r2SCAN+D3(BJ) predicts that Te substituting for Se (site 3 of 3) in TiMo3S5Se3 (space group P3m1) (1 in 9) has a substitutional energy of 0.81 eV.
PET-OMat-S (machine-learned potential) gives P substituting for As (site 2 of 4) in Al3B3As4Sb2 (space group P3m1) (1 in 12) a substitutional energy of 0.00 eV.
r²SCAN predicts that a substitutional Ta impurity at the Hf site in Y$_2$HfO$_5$ (space group C2/c) (1 in 4) (remark: doubtful) has a substitutional energy of 3.17 eV.
HSE06 predicts that a substitutional B impurity at the C site (next to 3 Ta and 3 Ti) in TaTi$_2$C$_3$ (space group P$\bar{3}$m1) (1 in 12) has a substitutional energy of 0.52 eV.
AM05 predicts that a substitutional Sb impurity at the Bi site in MoBiF$_6$ (space group R$\bar{3}$) (1 in 4) (remark: doubtful: it includes the strain energy of another functional's geometry) has a substitutional energy of 0.56 eV.
r2SCAN+rVV10 predicts that a substitutional Se impurity at the O site in K$_2$H$_6$PbO$_6$ (space group R$\bar{3}$) (1 in 24) (remark: doubtful: it relaxed to a cell whose proportions differ from the given one's by over 8%) has a substitutional energy of 2.89 eV.
LDA gives Ru substituting for Sb in Cu3SbS4 (space group Pmn21) (1 in 4) (remark: doubtful: it includes the strain energy of another functional's geometry) a substitutional energy of -0.05 eV.
HSE06 predicts that a substitutional Ga impurity at the Ge site (5-fold site) in La$_3$Pd$_4$Ge$_4$ (space group C2/m) (1 in 12) has a substitutional energy of 0.10 eV.
LDA predicts that Ga substituting for In in Ag3In (space group C2/m) (1 in 8) (remark: doubtful: it includes the strain energy of another functional's geometry) has a substitutional energy of 0.19 eV.
r²SCAN gives Ge substituting for Si in MgSnSi2O7 (space group C2) (1 in 6) a substitutional energy of 3.66 eV.
MS-B86bl gives Ru substituting for Ti in L12 TiPd3 (space group Pm-3m) (1 in 8) (remark: doubtful: it includes the strain energy of another functional's geometry) a substitutional energy of 3.65 eV.
MS1 gives a substitutional In impurity at the Mg site in BaMgPdZn (space group R3m) (1 in 8) (remark: doubtful: it includes the strain energy of another functional's geometry) a substitutional energy of -0.27 eV.
PBEsol gives a substitutional In impurity in Te (space group P3$_1$21) (1 in 27) a substitutional energy of -0.18 eV.
HSE06 gives P substituting for As in Cu3AsS2Se2 (space group Fmm2) (1 in 4) (remark: doubtful: it includes the strain energy of another functional's geometry) a substitutional energy of -0.50 eV.
r2SCAN+rVV10 predicts that a substitutional Co impurity at the W site in SrWO$_4$ (space group C2/c) (1 in 4) has a substitutional energy of 8.91 eV.
rMS-RPBEl gives Mo substituting for Hf in Hf2S (space group P63/mmc) (1 in 16) (remark: doubtful: it includes the strain energy of another functional's geometry) a substitutional energy of 2.00 eV.